compound & symmetry & method & absolute RPA energy difference from the half-Heusler structure [meV per atom] \\
\hline
As1 Cd1 Na1 & P4/nmm & derived from the RPA on a second structure type (on r2SCAN's orbitals) & 33 \\